First-principles data

Task: estimate the GGA-PBEsol result for the (110) surface of CaLa3Pt2 (space group Pmc21) (8.6 Å film).
Answer: calculated electronic band gap 0.00 eV

Q: What does BLYP give for Nb_Sn in monoclinic La₂O₆SnSr (space group P2₁/c) (1 in 4)?
A: The total magnetic moment per cell is 0.970 Bohr magnetons and the largest local magnetic moment (spin contribution) is 0.628 Bohr magnetons.

Q: What does PBEsol+DMFT give for Zn_Ge in hexagonal Co₅Ge₃ (space group P6₃/mcm) (1 in 12)?
A: The long-time d-shell moment in the paramagnet (maximum over sites) is 0.680 Bohr magnetons and the largest unscreened (instantaneous) d-shell local moment is 1.528 Bohr magnetons.

Task: estimate the HSE06 result for a (010) slab of orthorhombic La₂NiSn₄ (space group Amm2) (4.5 Å film) (remark: doubtful: it includes the strain energy of another functional's geometry).
Answer: E_surf 1.05 J/m2

Q: What does r²SCAN give for Pb_Zn in tetragonal O₄V₂Zn (space group I4₁/amd) (1 in 4) (remark: not the ground state; doubtful: the cells may differ in a second way, such as a distortion that only some of them made, so their differences needn't come from the stated change)?
A: The density of states within about 0.4 eV of the Fermi energy is 0.437 states/eV per atom.

Q: What does PET-OMAD-S (machine-learned potential) give for monoclinic AlGaInP₃ (space group Cm)?
A: The longitudinal sound velocity vl (polycrystalline) is 5.433 km/s, the polycrystalline shear wave velocity is 2.984 km/s and the elastic Debye temperature θD is 353.3 K.

Task: estimate the r²SCAN result for Liᵢ[0] in monoclinic ordered Mg₀.₅Hg₀.₅SnTe₂ (space group P2/m) (32-atom cell).
Answer: density of states within about 0.4 eV of the Fermi energy 0.270 states/eV per atom

Q: What does LDA give for a (11-20) slab of rhombohedral CaHgI₂ (space group R-3m) (15.4 Å film)?
A: The ionization potential is 6.17 eV.